| compound | space group | case | measured | theory | remark | result |
|---|---|---|---|---|---|---|
| α-cristobalite-like carbon dioxide | - | B_C, 25% B-doped | - | PBE+D3(BJ) | - | total spin magnetic moment of the cell 0.948 Bohr magnetons; max. atomic spin moment ms 0.091 Bohr magnetons |
| SrPd2As2 | I4/mmm | (100) facet, film thickness 4.4 Å | - | PBE+rVV10L | doubtful: it includes the strain energy of another functional's geometry | surface energy γ 0.8 J/m2 |
| PdPtSTe | Pmm2 | - | - | DFT-PBEsol | - | unit-cell parameter a 3.694 Å; lattice parameter b 3.703 Å; cell parameter along the c axis 6.447 Å |
| ordered W0.25Mo0.75Te2 | P-6m2 | V_Mo⁰ (site 2 of 2), 36-site supercell | - | rev-vdW-DF2 | - | average outward displacement of the defect's nearest neighbors -0.070 Å; maximum host-atom displacement 0.078 Å |
| ordered Ga0.5Al0.5As | Pmc2_1 | - | - | DFT-PBE | - | calculated maximum gap around the Fermi energy 0.856 eV; calculated energy separation between the highest filled and lowest empty states 0.856 eV |
| PZT 50/50 | Pmm2 | P_O (next to 2 Zr), 8.33% P-doped | - | PW91 | - | max. atomic spin moment ms 0.508 Bohr magnetons |
| cristobalite-type germanium dioxide | P4_12_12 | (001) facet, film thickness 9.1 Å | - | LAK | doubtful: it includes the strain energy of another functional's geometry | surface energy γ 1.7 J/m2 |
| MnNi2Cl6 | C2/m | sheet, 1 layer | - | vdW-DF-cx | - | electron affinity χ 5.6 eV |
| 3C-silicon carbide | - | (110) facet, film thickness: 13.9 Å, termination: H | - | DFT-r2SCAN | doubtful: it includes the strain energy of another functional's geometry | excess energy per unit surface area vs. the bulk and free H2 molecules -0.031 J/m2 |
| In | Im-3m | (111) surface, 20.4 Å film | In (I4/mmm): work function 4.1 eV (approximate) | DFT-PBEsol | - | work function Φ 4.0 eV |
| MnZnPd2 | Pmmm | - | - | DFT-PBE | - | unit-cell parameter a 2.947 Å; lattice parameter b 3.435 Å; cell parameter along the c axis 5.815 Å; ρ 9.397 g cm⁻³; ⟨dNN⟩ 2.685 Å; shortest interatomic contact 2.680 Å |
| Se2S7 | P1 | - | - | PBE+D3(BJ) | - | unit-cell parameter a 6.173 Å; lattice parameter b 6.276 Å; cell parameter along the c axis 6.281 Å |
| zinc-blende SiGe | F-43m | (110) surface, 4.0 Å film, hydrogen-capped | - | DFT-HSE06 | - | electron affinity χ 2.6 eV |
| magnesium metasilicate ilmenite | - | (10-11) facet, film thickness 7.9 Å | - | DFT-PBE | - | ⟨dNN⟩ 1.788 Å; slab thickness d between the centres of the outermost atoms 7.509 Å; shortest interatomic contact 1.642 Å |
| Ta2W3Ge2Si8 | Fmm2 | - | - | DFT (LDA) | doubtful: it includes the strain energy of another functional's geometry | heat of formation -0.4 eV/atom |
| HfPtS4 | C2/m | - | - | r2SCAN+D3(BJ) | - | calculated minimum vertical band gap 1.084 eV |
| Ge3Sn2SiN8 | R-3m | - | - | DFT-PBE | - | ε(0) 17 |
| Ag2As2S3Te2Se | Cm | - | - | DFT-PBE | - | ρ 4.568 g cm⁻³; ⟨dNN⟩ 2.466 Å; unit-cell parameter a 10.60 Å; lattice parameter b 8.196 Å; cell parameter along the c axis 8.047 Å; interaxial angle β in the conventional cell 124.1 degrees |
| ordered TaAs0.5P0.5 | Imm2 | - | - | DFT-PBEsol | - | heat of formation -0.8 eV/atom |
| CuPt-ordered In0.5Ga0.5Sb | - | (11-20) facet, film thickness 4.5 Å | - | DFT-PBE | - | valence band maximum below the vacuum level 4.8 eV |
| ferroelectric lithium niobate | - | (11-20) facet, film thickness 7.7 Å | bulk LiNbO3 (R3c): smallest direct gap 4.0 eV (single crystal, 298 K, direct transition) | HSE06@PBE | - | calculated minimum vertical band gap 4.867 eV |
| Ta2NbN3 | P-62m | (10-10) facet, film thickness 18.0 Å | - | DFT-PBE | doubtful: it includes the strain energy of another functional's geometry | surface energy γ 3.2 J/m2 |
| HfPtSe3Te | Pm | sheet, 1 layer | - | r2SCAN+D3(BJ) | doubtful | valence band maximum below the vacuum level 4.9 eV |
| molybdenum disulfide | - | atomically thin sheet | - | PW91 | - | electron affinity χ 4.4 eV |
| LiInSnO4 | Pmc21 | neutral In vacancy, 28-atom cell, from the pure elements | - | DFT-PBE | - | defect formation enthalpy ΔHf 8.4 eV |
| NbWMo2Se8 | P-6m2 | V_Se⁰ (site 3 of 4), 36 atoms per supercell, pure elements as reference | - | r2SCAN+rVV10 | - | defect formation enthalpy ΔHf 3.3 eV |
| FePd | R-3m | - | - | MEAM (force field) | - | Voigt–Reuss–Hill shear modulus 47.56 GPa; E_Hill 130.5 GPa; single-crystal elastic constant C11 292.7 GPa; single-crystal elastic constant C12 161.7 GPa; single-crystal elastic constant C13 114.6 GPa; single-crystal elastic constant C33 203.1 GPa |
| Al2In2BP5 | Cm | (010) surface, 3.8 Å film | - | DFT-r2SCAN | - | electron affinity χ 3.7 eV |
| RuIr | P-6m2 | (11-20) surface, 8.1 Å film | - | DFT-PBEsol | - | ⟨dNN⟩ 2.569 Å; slab thickness d between the centres of the outermost atoms 6.527 Å; shortest interatomic contact 2.568 Å |
| L11 PtCu | R-3m | (11-20) surface, 5.5 Å film | - | DFT-r2SCAN | doubtful | density of states within about 0.2 eV of the Fermi energy 0.656 states/eV per atom |
| PdAg3 | P-6m2 | (11-20) facet, film thickness 8.4 Å | - | DFT-PBEsol | - | calculated band gap Eg 0.0 eV |
| FeIr3 | Pm-3m | (111) facet, film thickness 4.3 Å | - | DFT-PBE | doubtful: it includes the strain energy of another functional's geometry | surface energy γ 2.3 J/m2 |